## cod/Ir(100), 1.86 nm² cell, cod: 1,5-cyclooctadiene
RPBE//rev-vdW-DF2 results
remark: not checked against measurements
average adsorption energy per adsorbate at a coverage of 0.5 nm⁻² (negative if bound): -0.87 eV
average adsorption energy per adsorbate at a coverage of 1.1 nm⁻² (negative if bound): -0.80 eV
average adsorption energy per adsorbate at a coverage of 1.6 nm⁻² (negative if bound): -0.48 eV
average adsorption energy per adsorbate at a coverage of 2.7 nm⁻² (negative if bound): -0.31 eV
average adsorption energy per adsorbate at a coverage of 3.2 nm⁻² (negative if bound): -0.02 eV

## N(CH3)3/η2-CuAl(001) (Al/Cu-terminated, b < c < a setting), 1.23 nm² cell
optB88-vdW//rev-vdW-DF2 results
remark: not checked against measurements
average adsorption energy per adsorbate at a coverage of 0.8 nm⁻² (negative if bound): -1.31 eV
average adsorption energy per adsorbate at a coverage of 1.6 nm⁻² (negative if bound): -1.27 eV
average adsorption energy per adsorbate at a coverage of 2.4 nm⁻² (negative if bound): -1.20 eV